With r2SCAN+rVV10//rev-vdW-DF2, we obtain for CH2CH(O)CHCH_ads on molybdenum (110) (remark: the same calculation in rev-vdW-DF2 missed its lab check) a formation energy (against CH4(g), H2O(g) and H2(g)) of 2.29 eV.
Calculations on a Ga atom (bonded to 4 O at 1.77 to 2.00 Å) in amorphous InGaZnO4 of low density (4.75 g/cm³) (defect-free, quenched sample 3) with LAK on r2SCAN geometries (remark: such values missed their lab check; a learned potential made the glass) yield a quadrupole coupling C_Q of ⁷¹Ga of 28.3 MHz.